We ran r2SCAN meta-GGA on Cd₅Zn (P-6m2) (at the lattice parameters of Mg₅Zn) and found that its bulk resistivity × MFP, c direction is 8.261 10⁻¹⁶ Ω m².

We ran r2SCAN+D3(BJ) on HfTi₂Cu₃ (P-3m1) (at the lattice parameters of HfTi₂Zn₃) and found that its net magnetization is 0.48 μB per atom.

When ZrTiNSe (R3m) is calculated with GGA-PBEsol, the intrinsic resistivity at 300 K is 30.2 μΩ·cm.

When CrMoSi3C5 (R3m) is calculated with PET-OMat-S (machine-learned potential), the elastic stiffness c44 is 67.10 GPa, the ν_VRH is 0.289, the polycrystalline P-wave velocity is 8.442 km/s, the speed of sound (shear waves, polycrystal) is 4.598 km/s and the elastic-constant Debye temperature TD is 684.3 K.